DFT (PBEsol) run on (110) diamond cubic silicon surface, slab thickness 11.5 Å, H-passivated finished: ionization energy = 4.64 eV
DFT (PBE) run on In₃Al₂As₄Sb (R3m) finished: bulk modulus = 51 GPa
DFT (PBEsol) run on GaAlPSb (R3m), As substitutional on P, substitution level 1/7 finished: substitution energy = 0.00 eV
DFT (PBEsol) run on CuInO2 (P3m1) finished: density of states within about 0.2 eV of the Fermi level = 0.428 states/eV per atom, mean Fermi velocity = 1.947 10⁵ m/s
DFT (PBEsol) run on niobium phosphide (NbP) (I4₁md), neutral vacant Nb site, 36-atom supercell, P-rich conditions (remark: doubtful) finished: formation energy = 2.61 eV
DFT (PBEsol) run on Na3InCo2O6 (C2/m) finished: electron effective mass = 1.97 electron masses
SevenNet-0 (machine-learned potential) run on InCu₃O₂ (R3̄m) (remark: doubtful: it relaxed to a cell whose proportions differ from the given one's by over 8%) finished: shear modulus (Hill average) = 14.80 GPa, Young's modulus (Hill average) = 41.70 GPa, elastic constant C11 = 100.7 GPa, elastic constant C12 = 57.69 GPa, elastic constant C13 = 61.30 GPa, elastic constant C33 = 132.1 GPa
DFT-LDA run on (101̄0) MgAl surface (R3̄m), 4.4 Å slab (remark: doubtful) finished: density of states within about 0.2 eV of the Fermi level = 0.490 states/eV per atom